{"compound": "ZnGeSe2", "space_group": "P3m1", "system": "holes", "method": "r²SCAN + spin-orbit coupling", "Seebeck coefficient α for a doping density of 1e+18/cm³ at 300 K [μV/K]": 534, "Seebeck coefficient α for a doping density of 1e+19/cm³ at 300 K [μV/K]": 336, "Seebeck coefficient α for a doping density of 1e+20/cm³ at 300 K [μV/K]": 152, "Seebeck coefficient α for a doping density of 1e+21/cm³ at 300 K [μV/K]": 46}
{"compound": "pyrochlore-type indium disilicate", "system": "electron carriers", "method": "HSE06 + spin-orbit coupling", "Seebeck coefficient α for a doping density of 1e+18/cm³ at 300 K [μV/K]": -345, "Seebeck coefficient α for a doping density of 1e+19/cm³ at 300 K [μV/K]": -161, "Seebeck coefficient α for a doping density of 1e+20/cm³ at 300 K [μV/K]": -45}
{"compound": "Ba3Ga2HfO8", "space_group": "P-3m1", "system": "electrons", "method": "r²SCAN + spin-orbit coupling", "Seebeck coefficient α for a doping density of 1e+18/cm³ at 300 K [μV/K]": -385, "Seebeck coefficient α for a doping density of 1e+19/cm³ at 300 K [μV/K]": -196, "Seebeck coefficient α for a doping density of 1e+20/cm³ at 300 K [μV/K]": -63}
{"compound": "Th2N2Te", "space_group": "I4/mmm", "system": "mobile holes (h⁺)", "method": "r²SCAN + spin-orbit coupling", "Seebeck coefficient α for a doping density of 1e+18/cm³ at 300 K [μV/K]": 393, "Seebeck coefficient α for a doping density of 1e+19/cm³ at 300 K [μV/K]": 205, "Seebeck coefficient α for a doping density of 1e+20/cm³ at 300 K [μV/K]": 80, "Seebeck coefficient α for a doping density of 1e+21/cm³ at 300 K [μV/K]": 39}
{"compound": "palladium tetrafluoride", "space_group": "Fdd2", "system": "electron carriers", "method": "r²SCAN + spin-orbit coupling", "remark": "The undoped crystal's own electrons and holes change the coefficient by 10 μV/K or more up to 10¹⁹ per cm³ at 900 K, and the second set's often at heavier doping and lower temperature too. Those values hang on the gap, and on giving electrons and holes the same relaxation time. r2SCAN usually makes a gap too narrow. HSE06 gives these bands a gap of 2.97 eV; The electrons are so heavy that they may hop rather than move in bands, which the calculation assumes", "Seebeck coefficient α for a doping density of 1e+18/cm³ at 300 K [μV/K]": -805, "Seebeck coefficient α for a doping density of 1e+19/cm³ at 300 K [μV/K]": -606, "Seebeck coefficient α for a doping density of 1e+20/cm³ at 300 K [μV/K]": -408, "Seebeck coefficient α for a doping density of 1e+21/cm³ at 300 K [μV/K]": -213}
{"compound": "HgSnS", "space_group": "Cmcm", "system": "electron carriers", "method": "r²SCAN + spin-orbit coupling", "remark": "The undoped crystal's own electrons and holes change the coefficient by 10 μV/K or more up to 10²⁰ per cm³ at 300 K, up to 10²¹ at 600 K and up to 10²¹ at 900 K, and the second set's often at heavier doping and lower temperature too. Those values hang on the overlap, and on giving electrons and holes the same relaxation time. r2SCAN can close a real gap. HSE06 gives these bands no gap", "Seebeck coefficient α for a doping density of 1e+18/cm³ at 300 K [μV/K]": -15, "Seebeck coefficient α for a doping density of 1e+19/cm³ at 300 K [μV/K]": -16, "Seebeck coefficient α for a doping density of 1e+20/cm³ at 300 K [μV/K]": -20, "Seebeck coefficient α for a doping density of 1e+21/cm³ at 300 K [μV/K]": -11}
{"compound": "Sr6YGa(BO3)6", "space_group": "R-3", "system": "electron carriers", "method": "r²SCAN + spin-orbit coupling", "Seebeck coefficient α for a doping density of 1e+18/cm³ at 300 K [μV/K]": -414, "Seebeck coefficient α for a doping density of 1e+19/cm³ at 300 K [μV/K]": -222, "Seebeck coefficient α for a doping density of 1e+20/cm³ at 300 K [μV/K]": -74}
{"compound": "lead metavanadate", "space_group": "C2/m", "system": "electron carriers", "method": "HSE06 + spin-orbit coupling", "remark": "The electrons are so heavy that they may hop rather than move in bands, which the calculation assumes", "Seebeck coefficient α for a doping density of 1e+18/cm³ at 300 K [μV/K]": -773, "Seebeck coefficient α for a doping density of 1e+19/cm³ at 300 K [μV/K]": -575, "Seebeck coefficient α for a doping density of 1e+20/cm³ at 300 K [μV/K]": -377, "Seebeck coefficient α for a doping density of 1e+21/cm³ at 300 K [μV/K]": -186}
{"compound": "SrZnTeO5", "space_group": "C2/c", "system": "holes", "method": "r²SCAN + spin-orbit coupling", "Seebeck coefficient α for a doping density of 1e+18/cm³ at 300 K [μV/K]": 736, "Seebeck coefficient α for a doping density of 1e+19/cm³ at 300 K [μV/K]": 538, "Seebeck coefficient α for a doping density of 1e+20/cm³ at 300 K [μV/K]": 342, "Seebeck coefficient α for a doping density of 1e+21/cm³ at 300 K [μV/K]": 157}
{"compound": "AgHfVO5", "space_group": "C2/c", "system": "electrons", "method": "HSE06 + spin-orbit coupling", "Seebeck coefficient α for a doping density of 1e+18/cm³ at 300 K [μV/K]": -573, "Seebeck coefficient α for a doping density of 1e+19/cm³ at 300 K [μV/K]": -378, "Seebeck coefficient α for a doping density of 1e+20/cm³ at 300 K [μV/K]": -202, "Seebeck coefficient α for a doping density of 1e+21/cm³ at 300 K [μV/K]": -81}
{"compound": "molybdenum ditelluride", "space_group": "P-6m2", "system": "mobile holes (h⁺)", "method": "r²SCAN + spin-orbit coupling", "remark": "The undoped crystal's own electrons and holes change the coefficient by 10 μV/K or more up to 10¹⁹ per cm³ at 900 K, and the second set's often at heavier doping and lower temperature too. Those values hang on the gap, and on giving electrons and holes the same relaxation time. r2SCAN usually makes a gap too narrow. HSE06 gives these bands a gap of 1.17 eV", "Seebeck coefficient α for a doping density of 1e+18/cm³ at 300 K [μV/K]": 594, "Seebeck coefficient α for a doping density of 1e+19/cm³ at 300 K [μV/K]": 397, "Seebeck coefficient α for a doping density of 1e+20/cm³ at 300 K [μV/K]": 208, "Seebeck coefficient α for a doping density of 1e+21/cm³ at 300 K [μV/K]": 60}
{"compound": "Li4Pt3Si", "space_group": "R32", "system": "holes", "method": "HSE06 + spin-orbit coupling", "Seebeck coefficient α for a doping density of 1e+18/cm³ at 300 K [μV/K]": 0, "Seebeck coefficient α for a doping density of 1e+19/cm³ at 300 K [μV/K]": 0, "Seebeck coefficient α for a doping density of 1e+20/cm³ at 300 K [μV/K]": 0, "Seebeck coefficient α for a doping density of 1e+21/cm³ at 300 K [μV/K]": 3}
{"compound": "potassium dawsonite (KAl(CO3)(OH)2)", "system": "electron carriers", "method": "HSE06 + spin-orbit coupling", "Seebeck coefficient α for a doping density of 1e+18/cm³ at 300 K [μV/K]": -428, "Seebeck coefficient α for a doping density of 1e+19/cm³ at 300 K [μV/K]": -235, "Seebeck coefficient α for a doping density of 1e+20/cm³ at 300 K [μV/K]": -81, "Seebeck coefficient α for a doping density of 1e+21/cm³ at 300 K [μV/K]": -35}
{"compound": "Sr7Hf(BO3)6", "space_group": "R-3", "system": "electron carriers", "method": "r²SCAN + spin-orbit coupling", "Seebeck coefficient α for a doping density of 1e+18/cm³ at 300 K [μV/K]": -448, "Seebeck coefficient α for a doping density of 1e+19/cm³ at 300 K [μV/K]": -254, "Seebeck coefficient α for a doping density of 1e+20/cm³ at 300 K [μV/K]": -93, "Seebeck coefficient α for a doping density of 1e+21/cm³ at 300 K [μV/K]": -10}
{"compound": "Ca3C3Se", "space_group": "P-6m2", "system": "electron carriers", "method": "r²SCAN + spin-orbit coupling", "Seebeck coefficient α for a doping density of 1e+18/cm³ at 300 K [μV/K]": -675, "Seebeck coefficient α for a doping density of 1e+19/cm³ at 300 K [μV/K]": -477, "Seebeck coefficient α for a doping density of 1e+20/cm³ at 300 K [μV/K]": -282, "Seebeck coefficient α for a doping density of 1e+21/cm³ at 300 K [μV/K]": -108}
{"compound": "monoclinic LiYO2", "space_group": "P21/c", "system": "electron carriers", "method": "HSE06 + spin-orbit coupling", "Seebeck coefficient α for a doping density of 1e+18/cm³ at 300 K [μV/K]": -402, "Seebeck coefficient α for a doping density of 1e+19/cm³ at 300 K [μV/K]": -212, "Seebeck coefficient α for a doping density of 1e+20/cm³ at 300 K [μV/K]": -68}
{"compound": "As2P", "space_group": "C2/m", "system": "electrons", "method": "r²SCAN + spin-orbit coupling", "remark": "The undoped crystal's own electrons and holes change the coefficient by 10 μV/K or more up to 10¹⁸ per cm³ at 900 K, and the second set's often at heavier doping and lower temperature too. Those values hang on the gap, and on giving electrons and holes the same relaxation time. r2SCAN usually makes a gap too narrow. HSE06 gives these bands a gap of 1.47 eV", "Seebeck coefficient α for a doping density of 1e+18/cm³ at 300 K [μV/K]": -497, "Seebeck coefficient α for a doping density of 1e+19/cm³ at 300 K [μV/K]": -308, "Seebeck coefficient α for a doping density of 1e+20/cm³ at 300 K [μV/K]": -145, "Seebeck coefficient α for a doping density of 1e+21/cm³ at 300 K [μV/K]": -40}
{"compound": "NaCuTiS3", "space_group": "Pnma", "system": "holes", "method": "HSE06 + spin-orbit coupling", "Seebeck coefficient α for a doping density of 1e+18/cm³ at 300 K [μV/K]": 562, "Seebeck coefficient α for a doping density of 1e+19/cm³ at 300 K [μV/K]": 364, "Seebeck coefficient α for a doping density of 1e+20/cm³ at 300 K [μV/K]": 173, "Seebeck coefficient α for a doping density of 1e+21/cm³ at 300 K [μV/K]": 22}
{"compound": "Na2ZnV2O7", "space_group": "P-421m", "system": "electron carriers", "method": "r²SCAN + spin-orbit coupling", "remark": "The electrons are so heavy that they may hop rather than move in bands, which the calculation assumes", "Seebeck coefficient α for a doping density of 1e+18/cm³ at 300 K [μV/K]": -812, "Seebeck coefficient α for a doping density of 1e+19/cm³ at 300 K [μV/K]": -613, "Seebeck coefficient α for a doping density of 1e+20/cm³ at 300 K [μV/K]": -414, "Seebeck coefficient α for a doping density of 1e+21/cm³ at 300 K [μV/K]": -212}
{"compound": "Ca3ZnO4", "space_group": "P4/mmm", "system": "mobile holes (h⁺)", "method": "HSE06 + spin-orbit coupling", "Seebeck coefficient α for a doping density of 1e+18/cm³ at 300 K [μV/K]": 726, "Seebeck coefficient α for a doping density of 1e+19/cm³ at 300 K [μV/K]": 527, "Seebeck coefficient α for a doping density of 1e+20/cm³ at 300 K [μV/K]": 330, "Seebeck coefficient α for a doping density of 1e+21/cm³ at 300 K [μV/K]": 141}
{"compound": "Sb3AsTe6", "space_group": "P21/m", "system": "mobile holes (h⁺)", "method": "r²SCAN + spin-orbit coupling", "remark": "The undoped crystal's own electrons and holes change the coefficient by 10 μV/K or more up to 10¹⁹ per cm³ at 300 K, up to 10²⁰ at 600 K and up to 10²⁰ at 900 K, and the second set's often at heavier doping and lower temperature too. Those values, of which some even have their sign reversed, hang on the gap, and on giving electrons and holes the same relaxation time. r2SCAN usually makes a gap too narrow. HSE06 gives these bands a gap of 0.28 eV", "Seebeck coefficient α for a doping density of 1e+18/cm³ at 300 K [μV/K]": -74, "Seebeck coefficient α for a doping density of 1e+19/cm³ at 300 K [μV/K]": 292, "Seebeck coefficient α for a doping density of 1e+20/cm³ at 300 K [μV/K]": 176, "Seebeck coefficient α for a doping density of 1e+21/cm³ at 300 K [μV/K]": 35}
{"compound": "CaMg3(CO3)4", "space_group": "R32", "system": "mobile holes (h⁺)", "method": "HSE06 + spin-orbit coupling", "remark": "The holes are so heavy that they may hop rather than move in bands, which the calculation assumes", "Seebeck coefficient α for a doping density of 1e+18/cm³ at 300 K [μV/K]": 792, "Seebeck coefficient α for a doping density of 1e+19/cm³ at 300 K [μV/K]": 593, "Seebeck coefficient α for a doping density of 1e+20/cm³ at 300 K [μV/K]": 394, "Seebeck coefficient α for a doping density of 1e+21/cm³ at 300 K [μV/K]": 188}
{"compound": "rubidium tetrafluoroaurate", "space_group": "I4/mcm", "system": "mobile holes (h⁺)", "method": "HSE06 + spin-orbit coupling", "remark": "The holes are so heavy that they may hop rather than move in bands, which the calculation assumes", "Seebeck coefficient α for a doping density of 1e+18/cm³ at 300 K [μV/K]": 815, "Seebeck coefficient α for a doping density of 1e+19/cm³ at 300 K [μV/K]": 617, "Seebeck coefficient α for a doping density of 1e+20/cm³ at 300 K [μV/K]": 419, "Seebeck coefficient α for a doping density of 1e+21/cm³ at 300 K [μV/K]": 221}
{"compound": "SiNF", "space_group": "Pmn21", "system": "holes", "method": "HSE06 + spin-orbit coupling", "Seebeck coefficient α for a doping density of 1e+18/cm³ at 300 K [μV/K]": 594, "Seebeck coefficient α for a doping density of 1e+19/cm³ at 300 K [μV/K]": 397, "Seebeck coefficient α for a doping density of 1e+20/cm³ at 300 K [μV/K]": 208, "Seebeck coefficient α for a doping density of 1e+21/cm³ at 300 K [μV/K]": 73}